First-principles data

Q: What does r2SCANh give for NaZnAlN2 (P21/m)?
A: The atomic volume is 12 Å^3/atom.

Task: estimate the r²SCAN result for hexagonal B2Co2MgNi (#180).
Answer: atomic volume 10 Å^3/atom